Computed values

rev-vdW-DF2 gives an ordered monolayer of the phosphonic acid C6H7O3P (R-PO(OH)2 → RPO3H* + ½ H2, R = phenyl) on pristine (110) face of NiAl (4.33 molecules/nm², 2 per cell) (remark: this kind of calculation missed its lab check; such changes were mostly too negative) a work function shift relative to the uncoated surface of -2.00 eV.